tantalum nitride (P-62m), Re substituting for Ta, lowest-energy inequivalent site by DFT-r2SCAN -> Re Bader charge 0.44 e, atomic magnetic moment of rhenium 0 μB, relaxation volume ΔV_rel -1.3 Å3, minimum Re-N distance 2.00 Å